{"formula": "gas-phase reaction InMe2(nPr) → InHMe2 + propene", "xc": "transition-state theory on PBE0-D3(BJ)", "remark": "not checked against measurements", "decadic logarithm of k∞ in s⁻¹ at a temperature of 200 °C": -3.1, "decadic logarithm of k∞ in s⁻¹ at a temperature of 300 °C": -0.3, "decadic logarithm of k∞ in s⁻¹ at a temperature of 400 °C": 1.7}
{"formula": "Ge(100)-(2×1), with one OH and one H on each dimer, and every OH on the same side of the row", "case": "band of the Ge-O stretch of OH bonded to Ge (2 modes per cell) at the reacting site before the step O-H* + HfCl4 → O-HfCl3* + HCl, 1.3 nm² cell", "xc": "rev-vdW-DF2", "mean length of the bonds involved in the stretch [Å]": 1.823}